(2×1) phase of Cl-covered Si(001), reaction SiH3(g) + Cl* → SiH3Cl(g) (abstraction by a radical) at a surface Ge atom next to Ge, surface cell area 2.36 nm²; transition-state theory on HSE06-D3(BJ)//r²SCAN+rVV10 (remark: r2SCAN+rVV10 missed its lab check on barriers; a barrierless path may exist); log10 of the number of barrier crossings per second per free site from the gas at 1 Torr, 400 °C: 4.6; log10 of the number of barrier crossings per second per free site from the gas at 1 Torr, 600 °C: 4.6; log10 of the number of barrier crossings per second per free site from the gas at 1 Torr, 800 °C: 4.5; log10 of the number of barrier crossings per second per free site from the gas at 1 Torr, 1000 °C: 4.5
bare Cu(111) substrate, ordered monolayer of the thiol C11H24OS (R-SH → RS* + ½ H2, R = 11-hydroxyundecyl), 4.55 molecules/nm², 1 per cell; optB88-vdW on rev-vdW-DF2 geometries (remark: not checked against measurements; without the metal adatoms that real thiolates bind); SAM formation energy per molecule vs the unfunctionalized surface and gas-phase precursor (negative if exothermic): -2.45 eV